[r2SCAN meta-GGA] SrIrAs2 (Cmcm): B0 = 91 GPa